[r²SCAN] NbO(PO4) (space group Imm2), temperature: 600: phonon thermal conductivity κph in the direction where it is highest, from the Boltzmann equation with r2SCAN at 600 K = 5.14 W/(m·K), average lattice thermal conductivity κL at 600 K without isotope scattering (Boltzmann transport equation, r2SCAN) = 4.64 W/(m·K), Γ_4ph/Γ_total of heat-carrying phonons at 600 K (r2SCAN, BTE) = 26 %, phonon mean free path at 50% cumulative lattice thermal conductivity at 600 K (BTE, r2SCAN) = 5.3 nm
[r²SCAN] MgBe2V2O8 (space group P-3), temperature: 600: phonon thermal conductivity κph in the direction where it is highest, from the Boltzmann equation with r2SCAN at 600 K = 6.75 W/(m·K), average lattice thermal conductivity κL at 600 K without isotope scattering (Boltzmann transport equation, r2SCAN) = 6.23 W/(m·K), Γ_4ph/Γ_total of heat-carrying phonons at 600 K (r2SCAN, BTE) = 10 %, phonon mean free path at 50% cumulative lattice thermal conductivity at 600 K (BTE, r2SCAN) = 19.1 nm
[r²SCAN] YVO4 (space group I4_1/amd), temperature: 600: phonon thermal conductivity κph in the direction where it is highest, from the Boltzmann equation with r2SCAN at 600 K = 5.68 W/(m·K), average lattice thermal conductivity κL at 600 K without isotope scattering (Boltzmann transport equation, r2SCAN) = 4.59 W/(m·K), Γ_4ph/Γ_total of heat-carrying phonons at 600 K (r2SCAN, BTE) = 15 %, phonon mean free path at 50% cumulative lattice thermal conductivity at 600 K (BTE, r2SCAN) = 10.2 nm
[r²SCAN] brannerite-type MgV2O6, temperature: 600: phonon thermal conductivity κph in the direction where it is highest, from the Boltzmann equation with r2SCAN at 600 K = 4.46 W/(m·K), average lattice thermal conductivity κL at 600 K without isotope scattering (Boltzmann transport equation, r2SCAN) = 3.23 W/(m·K), Γ_4ph/Γ_total of heat-carrying phonons at 600 K (r2SCAN, BTE) = 16 %, phonon mean free path at 50% cumulative lattice thermal conductivity at 600 K (BTE, r2SCAN) = 2.2 nm